DFT results

According to r2SCAN, rhombohedral Rb2Sn2O3 (space group R-3m) has a calculated least direct gap of 1.37 eV and a calculated band gap with spin-orbit coupling of 1.27 eV.
At the r2SCAN level, monoclinic Lu2Mo3O12 (lutetium molybdate) (space group C2/c) shows a calculated least direct gap of 3.52 eV.